Computed values

hybrid DFT (HSE06) gives the (130) surface of La3AlO6 [Cmc21] (ending in O over La, from the bulk band edges) a conduction band minimum below the vacuum level of -0.30 eV.

DFT (r2SCAN) predicts that the (101) face of orthorhombic TiCo2B4 [Immm, orthorhombic] (Ti-terminated, with B beneath) has a workfunction of 3.49 eV.

DD-RSH-CAM gives As vacancy in ZnInAsTe [R3m] (remark: further charges may be stable) a transition level (3+/+) above E_v of 0.16 eV, a transition level (3+/+) below E_c of 1.05 eV, a donor level (+/0) above E_v of 0.79 eV, a donor level (+/0) below E_c of 0.42 eV, an acceptor level (0/-) above E_v of 0.79 eV and an acceptor level (0/-) below E_c of 0.42 eV.

r2SCAN+rVV10 with HSE06 band edges predicts that interstitial La in La3SbS6 [Cmc21] (in the growth that favours it most) (remark: further charges may be stable) has an energy of defect formation with the Fermi level at the gap centre of 2.79 eV.

DFT (r2SCAN) predicts that the (10-2) face of monoclinic cesium lanthanum sulfate (CsLa(SO4)2) [P21/c, monoclinic] (terminated by 2 O, with O beneath, from the bulk band edges) has a conduction band minimum below the vacuum level of 2.60 eV.

DFT (r2SCAN) gives the (10-11) face of γ2-Mn5Al8 (Mn2Al-terminated, with MnAl2 beneath) a workfunction of 4.29 eV.

r2SCAN+rVV10 predicts that GaAlSe3 [Cmc21] has an E_hull of 15 meV atom⁻¹, a cohesive energy per atom of 3.81 eV/atom and a ρ of 4.84 g/cc.

r2SCAN with HSE06 band edges predicts that a vacant F site (Va_F) in krieselite (Al2GeO4F2) (remark: further charges may be stable) has a 0–0 transition energy for hole capture starting from charge state 0 of 5.39 eV, a Franck–Condon shift for hole capture at charge 0 of 2.00 eV, a mean phonon energy of the q → q + 1 hole-capture transition with q = 0 of 62 meV, a HR factor S, lower limit (h⁺ capture, charge state 0) of 32.5, a crossing-point barrier for nonradiative multiphonon hole capture by the center in charge state 0 of 1.43 eV and an E_em (radiative h⁺ capture, initial charge 0) of 3.39 eV.